r2SCAN meta-GGA gives the (230) surface plane of wurtzite-stannite Cu2HgGeS4 (Pmn2_1) a surface energy of 0.35 J/m².
r2SCAN meta-GGA gives the (110) surface plane of BaIr2In5 (Immm) a surface energy of 0.85 J/m².
r2SCAN meta-GGA gives the (221) surface of YAl (Pm-3m) (remark: perhaps lowered by a distortion) a surface energy of 1.26 J/m².
r2SCAN meta-GGA predicts that the (10-2) surface of Ni4Ge3Si (P21/m) (no spin) has a surface energy of 1.56 J/m².
r2SCAN meta-GGA gives the (101) surface plane of kesterite-type Cu2ZnGeS4 a surface energy of 0.54 J/m².
r2SCAN meta-GGA predicts that the (100) surface plane of ScFe4Ga4Al4 (I4/mmm) has a surface energy of 1.46 J/m².
r2SCAN meta-GGA predicts that the (103) surface plane of LaZnAl3 (I4mm) has a surface energy of 1.15 J/m².
r2SCAN meta-GGA predicts that the (2-1-13) surface plane of Hf6ON (R-3) has a surface energy of 2.03 J/m².
r²SCAN+rVV10 predicts that the (01-18) surface of BiSc3Te2 (R-3m) has a surface energy of 0.83 J/m².
r2SCAN meta-GGA gives the (001) surface of Cd3Mn2Te5 (I-4m2) a surface energy of 0.36 J/m².
r2SCAN meta-GGA predicts that the (11-20) surface plane of Cr2UO6 (P-31m) has a surface energy of 1.50 J/m².
r2SCAN meta-GGA gives the (110) surface plane of MgHg3Te4 (P-43m) a surface energy of 0.20 J/m².
r²SCAN+rVV10 gives the (001) surface plane of ZnHPO4·H2O (P-1) a surface energy of 0.24 J/m².
r2SCAN meta-GGA predicts that the (110) surface plane of YMgSn (I4/mmm) has a surface energy of 0.99 J/m².
r²SCAN+rVV10 gives the (0001) surface of Pb2Sb2Te5 (P-3m1) a surface energy of 0.16 J/m².
r2SCAN meta-GGA predicts that the (110) surface of BiMg2O4 (Fd-3m) has a surface energy of 1.10 J/m².
r²SCAN+rVV10 gives the (100) surface of MgCdSe2 (Pna21) a surface energy of 0.51 J/m².
r2SCAN meta-GGA predicts that the (11-1) surface plane of SnTe5 (P2/m) has a surface energy of 0.17 J/m².
r2SCAN meta-GGA predicts that the (110) surface plane of Au2S (Pn-3m) (remark: may be polar) has a surface energy of 0.83 J/m².
r²SCAN+rVV10 predicts that the (0001) surface plane of (H3O)2TiF6 (P321) has a surface energy of 0.09 J/m².
r²SCAN+rVV10 gives the (001) surface of Al10Si2O19 (Pm) a surface energy of 1.39 J/m².
r²SCAN+rVV10 gives the (20-1) surface plane of Ga2S5 (C2/m) a surface energy of 0.15 J/m².
r2SCAN meta-GGA gives the (10-1) surface plane of double perovskite Ca2InTaO6 a surface energy of 1.35 J/m².
r2SCAN meta-GGA predicts that the (110) surface plane of Li10BaMg2 (Fmmm) has a surface energy of 0.47 J/m².